| formula | case | theory | remark | lower bound on log10 of the ratio of uptake rates, Ru(0001) to SiOCH, at 150 °C | upper limit of the log10 uptake-rate ratio Ru(0001)/SiOCH at 150 °C |
|---|---|---|---|---|---|
| bare Ru(0001) versus methylated amorphous SiO₂ (a model of SiOCH), with 2.8 Si-CH₃ and 1.4 OH per nm² | initial uptake of tricarbonyl(trimethylenemethane)ruthenium after the inhibitor bis(dimethylamino)dimethylsilane (100 Pa; a full layer wherever it stays), P_prec = 10 Pa | transition-state theory on r2SCAN+rVV10 (no better than guessing on published processes) | this method missed its lab check on sticking probabilities; first steps on ideal surfaces, not a film's selectivity; one patch of a glass that a learned potential made; the limits are for a further step that takes 1 s or no time; the slab may have a lower form; this approach missed its lab check on selectivity; uptake on Ru(0001) may be too high; uptake on SiOCH may be too high | 12.1 | 13.3 |